Computed values

revTPSS run on CNbSiTi (No. 160) finished: density of states within about 0.2 eV of the Fermi level = 0.613 states/eV per atom, mean Fermi velocity = 4.094 10⁵ m/s